hybrid DFT (HSE06) predicts that RhPdMnHf [F-43m, #216] (remark: without LO-TO splitting) has a top optical phonon of 199 cm-1.
PET-OMat-S (machine-learned potential) predicts that AlZnNiLa [R3m, #160] (remark: without LO-TO splitting) has a top optical phonon of 298 cm-1.
DFT (PBEsol) predicts that Mo3Nb2Ti [Cmm2, #35] (+2.4% isotropic strain within the (100) plane) (remark: without LO-TO splitting) has a top optical phonon of 235 cm-1.
DFT (r2SCAN) predicts that SnMoW [I4/mmm, #139] (at a pressure of 3 GPa) (remark: without LO-TO splitting) has a top optical phonon of 263 cm-1.
Stillinger-Weber (force field) gives ordered Cd0.25Zn0.75S [R3m, #160] (at a pressure of 3 GPa) (remark: without LO-TO splitting) a top optical phonon of 477 cm-1.
hybrid DFT (HSE06) gives VRbBr6 [C2/m, #12] (same cell size and shape as CsVBr6) (remark: without LO-TO splitting) a top optical phonon of 250 cm-1.
BEEF-vdW gives SnTi3 [Pm-3m, #221] (+0.8% isotropic strain within the (001) plane) (remark: without LO-TO splitting) a top optical phonon of 248 cm-1.
rVV10 gives WTiS2Te2 [P3m1, #156] (remark: without LO-TO splitting) a top optical phonon of 371 cm-1.
DFT (r2SCAN) gives La2FeZnO6 [R-3] (at 5 GPa) (remark: doubtful; without LO-TO splitting) a top optical phonon of 674 cm-1.
MACE-MPA-0 (machine-learned potential) gives HgSbOSe [C2, #5] (remark: doubtful; without LO-TO splitting) a top optical phonon of 513 cm-1.
hybrid DFT (HSE06) gives NiHf6Ge2 [P-62m, #189] (remark: without LO-TO splitting) a top optical phonon of 229 cm-1.
DFT (r2SCAN) predicts that ScAgCuCd [F-43m] (remark: without LO-TO splitting) has a top optical phonon of 215 cm-1.